Calculated properties

We ran DFT-r2SCAN on PdAgAuAl [P4mm] and found that its Vzz(Au) is -0.03 ×10²¹ V/m².
We ran DFT-r2SCAN on the Mg-Nb-Pt compound Mg2NbPt3 [#123] and found that its Vzz(Nb) is 0.10 ×10²¹ V/m² and its asymmetry parameter of the electric field gradient at Nb is 0.00.
When the Pd-Au-Zn compound Pd8AuZn2 [#12] is calculated with DFT-r2SCAN, the Vzz(Au) is 2.61 ×10²¹ V/m², the asymmetry parameter of the electric field gradient at Au is 0.52, the magnitude of e²qQ/h at the Au site is 34.5 MHz and the frequency of the uppermost Au NQR line is 18.0 MHz.
When the Ti-Pt-Cu compound TiPt2Cu [#59] is calculated with DFT-r2SCAN, the Vzz(Pt) is -10.2 ×10²¹ V/m² and the asymmetry parameter of the electric field gradient at Pt is 0.34.
When TmIr3B2 [P6/mmm] is calculated with DFT-r2SCAN, the Vzz(Ir) is 17.2 ×10²¹ V/m², the asymmetry parameter of the electric field gradient at Ir is 0.51, the magnitude of e²qQ/h at the Ir site is 340 MHz, the frequency of the uppermost Ir NQR line is 177 MHz and the Vzz(B) is -0.34 ×10²¹ V/m².
We ran r2SCAN+rVV10 on Cl8H2KOs [#2] and found that its Vzz(Os) is -6.27 ×10²¹ V/m² and its asymmetry parameter of the electric field gradient at Os is 0.91.
When the Ba-Ir-Zn compound BaIr2Zn3 [#63] is calculated with DFT-r2SCAN, the Vzz(Ir) is -37.7 ×10²¹ V/m² and the asymmetry parameter of the electric field gradient at Ir is 0.33.
We ran DFT-r2SCAN on the gold arsenide AuAs4 [#14] and found that its Vzz(Au) is 11.5 ×10²¹ V/m², its asymmetry parameter of the electric field gradient at Au is 0.90, its magnitude of e²qQ/h at the Au site is 152 MHz and its frequency of the uppermost Au NQR line is 85.7 MHz.
We ran DFT-r2SCAN on the Ca-Ag-Au compound Ca8AgAu2 [#8] and found that its Vzz(Au) is -10.3 ×10²¹ V/m², its asymmetry parameter of the electric field gradient at Au is 0.44, its magnitude of e²qQ/h at the Au site is 136 MHz and its frequency of the uppermost Au NQR line is 70.3 MHz.
When Au3SeTe4Y8 [#166] is calculated with r2SCAN+rVV10, the Vzz(Au) is 18.9 ×10²¹ V/m², the asymmetry parameter of the electric field gradient at Au is 0.65, the magnitude of e²qQ/h at the Au site is 250 MHz and the frequency of the uppermost Au NQR line is 133 MHz.
We ran r2SCAN+rVV10 on Ba2AuGaP [P21/m] and found that its Vzz(Au) is 43.2 ×10²¹ V/m², its asymmetry parameter of the electric field gradient at Au is 0.80, its magnitude of e²qQ/h at the Au site is 571 MHz and its frequency of the uppermost Au NQR line is 315 MHz.
When the cesium mercury neptunium selenide Cs2Hg2NpSe5 [#13] is calculated with r2SCAN+rVV10, the Vzz(Hg) is -38.3 ×10²¹ V/m² and the asymmetry parameter of the electric field gradient at Hg is 0.36.
We ran DFT-r2SCAN on the francium rubidium mercury fluoride FrRb2HgF6 [#14] and found that its Vzz(Hg) is -19.1 ×10²¹ V/m², its asymmetry parameter of the electric field gradient at Hg is 0.11, its magnitude of e²qQ/h at the Hg site is 179 MHz and its frequency of the uppermost Hg NQR line is 89.5 MHz.
We ran DFT-r2SCAN on the Ca-Ir-In-Ga compound CaIrIn2Ga2 [#51] and found that its Vzz(Ir) is 3.08 ×10²¹ V/m² and its asymmetry parameter of the electric field gradient at Ir is 0.17.
When the La-Rh-Au compound La4Rh2Au [#122] is calculated with DFT-r2SCAN, the Vzz(Au) is -20.6 ×10²¹ V/m², the asymmetry parameter of the electric field gradient at Au is 0.00, the magnitude of e²qQ/h at the Au site is 272 MHz and the frequency of the uppermost Au NQR line is 136 MHz.
When the rubidium iron iridium arsenide RbFeIrAs2 [#119] is calculated with DFT-r2SCAN, the Vzz(Ir) is 12.1 ×10²¹ V/m², the asymmetry parameter of the electric field gradient at Ir is 0.01, the magnitude of e²qQ/h at the Ir site is 239 MHz and the frequency of the uppermost Ir NQR line is 119 MHz.
When SSe2Sn3 [#164] is calculated with r2SCAN+rVV10, the Vzz(Se) is 1.65 ×10²¹ V/m².
When Ba4IrAg [C2/c] is calculated with DFT-r2SCAN, the Vzz(Ir) is 6.27 ×10²¹ V/m², the asymmetry parameter of the electric field gradient at Ir is 0.41, the magnitude of e²qQ/h at the Ir site is 124 MHz and the frequency of the uppermost Ir NQR line is 63.6 MHz.
We ran r2SCAN+rVV10 on AuKPTe3 [#12] and found that its Vzz(Au) is -48.3 ×10²¹ V/m² and its asymmetry parameter of the electric field gradient at Au is 0.05.
We ran DFT-r2SCAN on the Ca-Au-Zn compound Ca2AuZn [#38] and found that its Vzz(Au) is 17.1 ×10²¹ V/m², its asymmetry parameter of the electric field gradient at Au is 0.66, its magnitude of e²qQ/h at the Au site is 226 MHz and its frequency of the uppermost Au NQR line is 121 MHz.
We ran DFT-r2SCAN on Nb2AuC [R-3m] and found that its Vzz(Au) is -30.0 ×10²¹ V/m² and its asymmetry parameter of the electric field gradient at Au is 0.00.
We ran r2SCAN+rVV10 on the 119Sn Mössbauer spectrum of ordered SnSe0.5S0.5 [#166] and found that its Vzz(Sn) is -0.082 ×10²¹ V/m².
We ran DFT-r2SCAN on the Zr-Ru-Rh-Pt compound ZrRuRhPt [#47] and found that its Vzz(Ru) is -2.87 ×10²¹ V/m² and its asymmetry parameter of the electric field gradient at Ru is 0.72.
We ran DFT-r2SCAN on the Mg-Pd-Au compound MgPd3Au2 [#65] and found that its Vzz(Au) is -6.62 ×10²¹ V/m² and its asymmetry parameter of the electric field gradient at Au is 0.35.